Computed values

* amorphous Si3N4 with 4.3 F and 4.3 NH per nm², etch step (*N)SiF3 + ClF3(g) → *N(ClF2) + SiF4(g) (ClF3 breaking the last Si-N back bond; once the site has reacted with 2 HF), at the Si that starts bonded to F at 1.57, F at 1.58, F at 1.58 and N at 1.67 Å, whose 1.67 Å bond breaks, 1.16 nm² cell: rev-vdW-DF2//r2SCAN+rVV10 (remark: not checked against measurements; its edge-sharing tetrahedra may be unusually reactive; one patch of a glass that a learned potential made; one site of one small amorphous model; the surface is metastable, as it has a lower form) reaction energy (from the separated reactants to the separated products) -2.04 eV
* the transition state of the gas-phase protolysis Sc(MeCp)3 + CH3OH → Sc(CH3O)(MeCp)2 + MeCpH, singlet path; MeCpH: 1-methylcyclopentadiene: ωB97X-D3(BJ) H-C distance (forming bond) 1.35 Å, H-C Mayer bond order (forming bond) 0.53
* w-AlN, defect pair of calcium incorporated on the aluminum sublattice and lithium incorporated on the aluminum sublattice, minimum-energy configuration at every charge state: r2SCAN (remark: not checked against measurements) lowest principal value of the elastic dipole (positive if it expands the crystal) (charge -2, Fermi level at the valence band top) 0.5 eV, middle principal value of the elastic dipole (positive if it expands the crystal) (charge -2, Fermi level at the valence band top) 30.6 eV, highest principal value of the elastic dipole (positive if it expands the crystal) (charge -2, Fermi level at the valence band top) 31.4 eV
* SiH$_{3}$ adsorbed on Si-terminated IrSi(011) (b < a < c) precovered with 15.3 Si nm⁻², cell cross-section 1.57 nm^2: rev-vdW-DF2 (remark: this method missed its lab check on clean surfaces; an adsorbed state may be short-lived; the layer is metastable) change in adsorption energy from the clean surface (positive if weaker) 0.50 eV